DFT results

gas-phase reaction LaCl3(thf) → LaCl3 + THF, thf: tetrahydrofuran by a collision-limit estimate on ωB97M(2)//PBE0-D3(BJ) (remark: not checked against measurements) => log10 of an upper bound on the high-pressure rate constant in s⁻¹ at 200 °C 3.7, log10 of an upper bound on the high-pressure rate constant in s⁻¹ at 300 °C 6.3, log10 of an upper bound on the high-pressure rate constant in s⁻¹ at 400 °C 8.1
hydroxyl-covered β-Ga2O3(010) slab with 5.8 terminal and 5.8 bridging OH per nm² of surface, surface Ga atom (bonded to 5 O, and to N of the adsorbate; 1.7 Å below the adsorbate-free surface's top heavy atom) beside the adsorbed product of the step O-H* + Hf(NMe2)4 → O-Hf(NMe2)3* + HNMe2, coverage 0.73 per nm² by r2SCAN on r2SCAN+rVV10 geometries (remark: the product may have lower forms) => ground-state Bader charge of Ga 1.91 e, Bader charge of Ga with the core hole (hole charge included) 2.25 e
amorphous Al2O3 with 7.2 OH per nm², reaction WOCl4 → WOCl3* + Cl* (with one of the surface's O pulled off it and onto the W in the product's settled form), 1.11 nm² cell by rev-vdW-DF2//r2SCAN+rVV10 (remark: r2SCAN+rVV10 missed its lab check on barriers; a higher saddle may lie on the way; includes a surface proton's move; one patch of a glass that a learned potential made; other bonds change too; the slab has a lower form) => activation energy Ea referenced to the adsorbed state 0.61 eV
porous organosilicate glass (SiCOH) with two methyl groups to three Si (modelled as Si27C18O45H54), reaction Si-O + HCl → Si-Cl + H-O of one molecule with one Si-O bond, at one 1.62 Å bond picked as typical, with the attacked Si bonded to 3 O and 1 C, and the leaving O to 2 Si at an angle of 150° to the bond by r2SCAN+rVV10 (remark: this method missed its lab check on reaction energies; the glass is a bond-switching model) => ΔGr (T = 25 °C, pi = 1 bar for every gas) 0.94 eV, ΔGr (T = 400 °C, pi = 1 bar for every gas) 1.49 eV, ΔGr (T = 900 °C, pi = 1 bar for every gas) 2.20 eV
TaSi2 (P6_222), Si vacancy (V_Si) diffusion, self-diffusion, rich limits set by the pure elements or spontaneous vacancies, ignoring other compounds by r²SCAN (remark: this method missed its lab check; diffusion in real samples may be far faster) => Ea for diffusion, equilibrium cv, Ta-rich 1.98 eV, Ea for diffusion, equilibrium cv, Si-rich 2.67 eV
Ru(cod)(CO)3 adsorbed on Ru(0001), cod: 1,5-cyclooctadiene by optB88-vdW//rev-vdW-DF2 (remark: the same calculation in rev-vdW-DF2 missed its lab check on binding energies; a ligand is bound by another atom than usual) => ΔG_ads (harmonic approximation, 200 °C, 10 Pa) -2.35 eV, ΔG_ads (harmonic approximation, 300 °C, 10 Pa) -2.01 eV, ΔG_ads (harmonic approximation, 400 °C, 10 Pa) -1.67 eV
4H-SiC, substitutional O on the C site, 4H polytype, hexagonal (h) C site, charge +1, 1 unpaired electron, no free-carrier scattering, averaged over directions by HSE06 (partly with r2SCAN force constants) + T-matrix and Boltzmann transport (remark: the same calculation in r2SCAN missed its lab check on dopants that give free carriers; the defect's scattering is probably a little low; leaves out scattering by the defect's spin or reorientation; from a small supercell, whose images affect the defect strongly) => critical defect density nc for a 10% loss of lattice thermal conductivity (LTC) at 300 K 4.7e+18 per cm³, critical defect density nc for a 50% loss of lattice thermal conductivity (LTC) at 300 K 7.9e+19 per cm³
unsupported (101) nanosheet comprising 8 cationic layers of orthorhombic Pca21-HfO2, polar axis c, in-plane lattice relaxed, with areas as cut, with 1 × (OH⁻ added on the positive face and H⁺ added on the negative face) per 36 Å² cell by one-shot HSE06 on r2SCAN+rVV10 orbitals and geometries (remark: not checked against measurements; sensitive to the arrangement of H; the k-mesh can miss a band edge) => ionisation energy EI on the P+ side 6.98 eV, ionization energy (IE) at the face with negative polarization charge 6.97 eV, P+ surface electron affinity 1.34 eV, electron affinity χ of the negatively poled surface 1.33 eV, calculated E_gap (counting any surface states) 5.6 eV
Pt(CH3)3 adsorbed on Pt(111) by rev-vdW-DF2 (remark: this method missed its lab check) => formation energy E_f with respect to solid platinum and gaseous CH4 and H2 1.71 eV
two H at a single O vacancy site in amorphous In Ga Zn oxide with In, Ga and Zn in the atomic ratio 1:1:4, mean over sites by HISS (remark: a learned potential made the glass; not checked against measurements) => transition level ε(0/+2) measured down from the CBM -0.05 eV, trap depth below EC of the (+2/0) level, after any downhill migration hop in each charge state 0.03 eV
clean Si(001)-2x1, rebonded SB-stepped, reaction Si3H8(g) → SiH(SiH3)2* + H* (dissociative adsorption) at two neighbouring rebonded atoms at a step's foot (bare Si and bare Si), 4.73 nm² cell by r2SCAN+rVV10 (remark: other bonds change too; the steps were kept buckled, though a level form with spins is lower in some methods) => R(Si-Si) in the transition-state geometry, new bond 3.22 angstrom, R(H-Si) in the transition-state geometry, new bond 1.75 angstrom, TS bond length of the Si–H bond that is cleaved 1.66 angstrom, νi(TS), lower bound 53 1/cm
surface reaction Rh(PF3)3_ads → Rh(PF3)2_ads + PF3_ads over Rh(111) by harmonic transition-state theory on RPBE//rev-vdW-DF2 (remark: a bond is so stretched that an adsorbate may be little more than its pieces; the path may not begin at the reactant's pose; no saddle, as the path falls straight to the products) => log₁₀ of the forward rate constant kf (s⁻¹) at 200 °C 13.0, log₁₀ of the forward rate constant kf (s⁻¹) at 300 °C 13.1, log₁₀ of the forward rate constant kf (s⁻¹) at 400 °C 13.1
180° domain wall parallel to (11-20) in Al0.583Sc0.208Y0.208N (wurtzite, P6_3mc), the armchair inversion boundary, one random arrangement of 240 sites by LDA on r2SCAN+rVV10 geometries (remark: not checked against measurements) => domain wall energy 176 mJ/m², mean ΔEDW,mig (flat wall, single step) 124 mJ/m²
AlH(CH3O) adspecies on the Al termination of Al3Ta(110) by rev-vdW-DF2 => nearest surface Ta distance from adsorbate Al 2.69 angstrom, shortest Al(adsorbate)–Al(surface) bond length 2.82 angstrom, nearest surface Al distance from adsorbate O 1.90 angstrom, intra-adsorbate C–H bond length 1.10 angstrom, intra-adsorbate Al–O bond length 1.86 angstrom, intra-adsorbate C–O bond length 1.44 angstrom
initially bare monoclinic ZrO2(-111), after replacing 0.8 O per nm² by S, reaction O(surface) + 1/2 S2(g) → S(surface) + 1/2 O2(g), 1.33 nm² cell by RPBE//r2SCAN+rVV10 (remark: not checked against measurements) => average ΔE of reaction over the coverage range from zero to the present coverage 1.32 eV
reaction Mo((CH3)3CNH)(NH2)* + H* → Mo(NH2)* + (CH3)3CNH2* on Mo/N-terminated β-Mo2N(001) by RPBE//rev-vdW-DF2 (remark: the program warned about an electronic state; only an estimate, as no saddle converged) => Ea relative to separately adsorbed reactants 1.64 eV